First-principles data

When the aqueous cleavage of the Si-O bond of Si(OH)2F-OSi(OH)3 (a cluster model of SiO2) by acid hydrolysis with H3O⁺ (1 further explicit water, etchant at 1 mol/L, associative path) is calculated with ωB97M-V/SMD//B3LYP-D4 (remark: this method missed its lab check; the change with temperature is unreliable; with so few waters the barrier may be far off), the Gibbs energy barrier at 80 °C (largest rise from the reactants or any minimum reached first) is 99.4 kJ/mol, the log10 of the Eyring rate per bond in s⁻¹ (80 °C, 1 mol/L of etchant) is -1.8, the Gibbs energy barrier at 160 °C (largest rise from the reactants or any minimum reached first) is 114.7 kJ/mol and the log10 of the Eyring rate per bond in s⁻¹ (160 °C, 1 mol/L of etchant) is -0.9.

When La_Ag at the (111) CTB in Ag (space group Fm-3m) is calculated with r2SCAN (VASP) (remark: not checked against measurements), the segregation energy (on the site nearest the fault plane, negative if bound) is -0.023 eV and the segregation energy (on the lowest site near the fault, negative if bound) is -0.024 eV.

We ran BEEF-vdW + harmonic transition-state theory on rescaled rev-vdW-DF2 geometries and vibrations on near-surface diffusion of atomic F into the Nb(110) slab (1.6 F atoms/nm², from its most stable site on the surface to that up to 2.15 Å deep) (remark: not checked against measurements) and found that its log10 of the rate constant in s⁻¹ (200 °C) is -30.5, its log10 of the rate constant in s⁻¹ (300 °C) is -23.1 and its log10 of the rate constant in s⁻¹ (400 °C) is -17.8.

We ran PBEsol on HSE06 geometries on the scandium-fluorine pair (ScHf–FO) in monoclinic HfO2 (charge -1, spin 1/2, on the O site with 3 Hf at a mean 2.08 Å, about C1 symmetry, nucleus: Hf with 7 O at 2.05 to 2.24 Å, 3.39 Å from the atom with the most spin) and found that its net spin on the atom (in its Voronoi cell) is 0.038 electrons.